Calculated properties

| compound | space group | system | theory | remark | result |
|---|---|---|---|---|---|
| HfPd<sub>2</sub>Cu | I4/mmm, no. 139 | (100) surface plane, 3.9 Å film | r2SCAN+SOC | - | work function 4.34 eV |
| Ni3Cu | Imm2 | (100) surface, 7.4 Å film | r²SCAN | - | total magnetic moment per atom 0.48 μ_B/atom |
| TiVMoCo | P4mm, no. 99 | - | r²SCAN | - | average volume per atom 13.7 Å³ per atom |
| Au<sub>4</sub>GeSb<sub>3</sub> | Pm-3m, no. 221 | neutral Ge-on-Au antisite defect (GeAu) (next to 6 Sb), 32-atom cell, from the pure elements | GGA-PBEsol | doubtful | ΔE<sub>f</sub> 0.21 eV |
| AgCu2O4 | C2/c | Zn substituting for Cu, 1 in 8 | N12 | - | electronic density of states near the Fermi level (within about 0.4 eV) 0.404 states/eV per atom |
| MnS | Cmc2<sub>1</sub>, no. 36 | Cl at the S position (ClS), 1 in 16 | optPBE-vdW | doubtful: it includes the strain energy of another functional's geometry | ΔE<sub>sub</sub> 0.89 eV |
| Sc4As3Se | Pm-3m | Br substituting for Se, 1 in 4 | r²SCAN | - | electronic density of states near the Fermi level (within about 0.4 eV) 0.271 states/eV per atom |
| Ti4VAl2C3 | R-3m | B substituting for C (next to 3 Ti and 3 V), 1 in 12 | PET-OMat-S (machine-learned potential) | - | ΔE<sub>sub</sub> 0.85 eV |
| ScInN2 | Pmc21 | neutral Sc interstitial, 32-atom cell, from the pure elements | GGA-PBEsol | - | ΔE<sub>f</sub> 1.44 eV |
| MgCd<sub>2</sub>STe<sub>2</sub> | P3m1, no. 156 | (11-20) surface plane, 4.4 Å film | HSE | - | calculated E<sub>g</sub> 3.17 eV |
| Ta<sub>4</sub>CN<sub>3</sub> | P-6m2, no. 187 | (11-20) surface plane, 4.4 Å film | GGA-PBEsol | - | work function 4.21 eV |
| RhPt8Al2 | C2/m | (100) surface, 13.3 Å film | r²SCAN | - | surface energy σ 2.01 J/m² |
| TaNbCo<sub>3</sub>Cu | R3m, no. 160 | Hf at the Ta position (HfTa), 1 in 4 | r²SCAN | - | electronic density of states near the Fermi level (within about 0.4 eV) 1.219 states/eV per atom |
| InAl<sub>4</sub>N<sub>5</sub> | I-4, no. 82 | (100) surface plane, 3.5 Å film | HSE | - | ionisation energy 6.34 eV |
| stannite-type Cu<sub>2</sub>ZnGeSe<sub>4</sub> | - | Ga at the Cu position (GaCu), 1 in 8 | PET-OMat-S (machine-learned potential) | - | ΔE<sub>sub</sub> 0.36 eV |
| Sr<sub>2</sub>PdGa<sub>3</sub> | P-6m2, no. 187 | (11-20) surface plane, 4.3 Å film | r²SCAN | - | average nearest-neighbour interatomic distance 2.632 angstrom; film thickness measured between the outermost atomic centers 2.836 angstrom; closest atom–atom distance 2.369 angstrom |
| chalcopyrite MgGeAs<sub>2</sub> | - | - | GW (G0W0 from HSE06) | - | calculated largest gap near E<sub>F</sub> 1.634 eV; calculated energy of the lowest unoccupied state relative to the highest occupied state 1.634 eV |
| post-perovskite CaIrO<sub>3</sub> | - | Cl at the O position (ClO) (4-fold site), 1 in 18 | HSE | - | electronic density of states near the Fermi level (within about 0.4 eV) 0.272 states/eV per atom |
| YPt<sub>2</sub>In | P2<sub>1</sub>/m, no. 11 | (100) surface plane, 10.5 Å film | r²SCAN | - | average nearest-neighbour interatomic distance 2.812 angstrom; film thickness measured between the outermost atomic centers 8.709 angstrom; closest atom–atom distance 2.757 angstrom |
| HfZr<sub>2</sub>B<sub>6</sub> | P-31m, no. 162 | neutral Zr vacancy defect (VZr), 27-atom cell, from the pure elements | r²SCAN | - | ΔE<sub>f</sub> 5.68 eV |
| Cd<sub>2</sub>SSe | I-42d, no. 122 | - | revTPSS | doubtful: it includes the strain energy of another functional's geometry | formation energy per atom -0.55 eV/atom |
| LiGeBiTe<sub>3</sub> | P3m1, no. 156 | - | TASK | - | calculated largest gap near E<sub>F</sub> 1.421 eV; calculated energy of the lowest unoccupied state relative to the highest occupied state 1.421 eV |
| ZnSn2Bi | R3m | (11-20) surface, 8.7 Å film | r²SCAN | - | average nearest-neighbour interatomic distance 2.836 angstrom; film thickness measured between the outermost atomic centers 7.851 angstrom; closest atom–atom distance 2.731 angstrom |
| Cd2SnO4 | Pbam | As substituting for Cd, 1 in 8 | HSE | - | calculated largest gap near E<sub>F</sub> 1.649 eV; calculated energy of the lowest unoccupied state relative to the highest occupied state 0.000 eV |
| KMnCO3F | P-6c2 | - | r²SCAN | not the ground state | calculated largest gap near E<sub>F</sub> 2.740 eV; calculated energy of the lowest unoccupied state relative to the highest occupied state 2.740 eV |
| Mg2RhIn3 | Pmma | neutral Mg vacancy (10-fold site), 24-atom cell | r²SCAN | - | mean outward displacement of first-shell atoms from the defect site -0.092 angstrom; greatest distance moved by any host atom 0.194 angstrom |
| In5Bi2Te | Fmm2 | neutral Bi-on-Te antisite, 32-atom cell, from the pure elements | HSE | doubtful: it includes the strain energy of another functional's geometry | ΔE<sub>f</sub> 0.58 eV |
| Mn<sub>2</sub>AlB<sub>2</sub> MAB phase | - | Pd at the Al position (PdAl), 1 in 5 | r²SCAN | doubtful | electronic density of states near the Fermi level (within about 0.4 eV) 0.452 states/eV per atom; spin polarization near E<sub>F</sub> -14.25 %; net μ<sub>spin</sub> per cell 16.96 μ_B; largest local spin magnetic moment μ<sub>spin</sub> 2.774 μ_B |
| D022 NbPd3 | I4/mmm | Ag substituting for Pd (site 1 of 2), 1 in 27 | HSE | - | ΔE<sub>sub</sub> 1.22 eV |
| Hf<sub>5</sub>S<sub>7</sub>Se<sub>3</sub> | Cm, no. 8 | - | rVV10 | - | lowest ω<sub>opt</sub>(Γ) (< 0 if imaginary) 43.95 cm^-1 |
| Sc2InAlC | P4/mmm | Ga substituting for In, 1 in 6 | r2SCAN+SOC | - | electronic density of states near the Fermi level (within about 0.4 eV) 0.232 states/eV per atom |
| kononovite (NaMgSO<sub>4</sub>F) | - | neutral F vacancy defect (VF), 32-atom cell | LDA | - | net μ<sub>spin</sub> per cell 1 μ_B; largest local spin magnetic moment μ<sub>spin</sub> 0.296 μ_B |